Calculated properties

Ca2AgGeSi2 in Fmmm
functional: DFT-r2SCAN
3p orbital population per Si atom (occupied states): 3.5
E_F-referenced center of mass of the occupied Si 3p partial DOS: -3.19 eV

Sr-Au-Sn compound Sr4Au3Sn in Pmm2, #25
functional: DFT-r2SCAN
ε″ (interband, 3 eV): 6.5
ε″ (interband, 5 eV): 4.6

Ca-Ir-In-Ga compound CaIrIn3Ga in Pmma, #51
functional: DFT-r2SCAN
L*: 82
CIELAB a*: 0.00
CIE 1976 b* coordinate: 1
C* (CIELAB color): 1

ordered CaMg0.5Zn1.5Sn2 in P-4m2, #115
functional: DFT-r2SCAN
3d orbital population per Zn atom (occupied states): 10
E_F-referenced center of mass of the occupied Zn 3d partial DOS: -8.03 eV
5s orbital population per Sn atom (occupied states): 1.7
E_F-referenced center of mass of the occupied Sn 5s partial DOS: -7.73 eV
5p orbital population per Sn atom (occupied states): 3.8
E_F-referenced center of mass of the occupied Sn 5p partial DOS: -2.93 eV

Sc-Rh-Pd-Au compound Sc4RhPd2Au in R-3m, #166
functional: DFT-r2SCAN
5d orbital population per Au atom (occupied states): 9.6
E_F-referenced center of mass of the occupied Au 5d partial DOS: -5.46 eV

Ti4InSbN2 in P-6m2
functional: DFT-r2SCAN
Ti–N nearest-neighbor distance: 2.10 Å
Ti–Sb nearest-neighbor distance: 2.84 Å
Ti–In nearest-neighbor distance: 3.00 Å

Nb2Fe21B6 in Fm-3m
functional: r2SCAN + SOC
μ₀M_spin: 1.77 T

Mg-W-Rh compound MgWRh6 in P4/mmm, #123
functional: DFT-r2SCAN
electric field gradient (EFG) V_zz at magnesium nuclei: 0.20 ×10²¹ V/m²
EFG asymmetry parameter η at the Mg site: 0.00
Mg quadrupolar coupling constant C_Q (absolute value): 0.942 MHz
highest ν_NQR(Mg): 0.283 MHz
electric field gradient (EFG) V_zz at tungsten nuclei: -5.37 ×10²¹ V/m²
EFG asymmetry parameter η at the W site: 0.00

Ca-Au-In compound CaAu6In in Amm2, #38
functional: DFT-r2SCAN
formation energy per atom: -0.34 eV atom⁻¹

CoTe2 in P-3m1
functional: r2SCAN+rVV10
450 nm reflectance: 51 %
550 nm reflectance: 55 %
633 nm reflectance: 53 %
650 nm reflectance: 52 %

Cs3Ge2I4Br3 in Immm
functional: r2SCAN+rVV10
mean atomic volume: 40.2 A^3/atom

Ni-Al compound Ni2Al in Pnma, #62
functional: DFT-r2SCAN
bare Drude plasma energy: 5.10 eV
smallest principal Drude plasma energy ħω_p: 4.95 eV
lowest plasmon energy: 17.65 eV
plasmonic figure of merit −ε′/ε″ at 633 nm: 0.45
total solar absorptance of an opaque surface: 37 %
daylight transmittance of a 10 nm film: 36 %